Computed values

Within MACE-MPA-0 (machine-learned potential), a substitutional Co impurity at the Pt site (next to 11 Cu and 1 Pt) in Pt₃Cu₈ (No. 12) (1/9 substitution) is found to have a substitution energy E_sub of 1.09 eV.
A substitutional I impurity at the S site in beta-CuCNS (No. 160) (1/8 substitution) was studied in optB88-vdW, where its computed E_LUMO − E_HOMO equals 0.681 eV.